First-principles data

Experiment gives Fe (Im-3m) a mean surface energy of 2 J/m² (rounded value). With EAM (force field), we obtain for the α-iron(111) surface (slab thickness = 7.2 Å) a surface energy σ of 2.65 J m-2.
With PET-OMAD-S (machine-learned potential), we obtain for the FeNiSi₂(001) surface (space group P2₁) (slab thickness = 4.5 Å) a surface energy σ of 1.81 J m-2.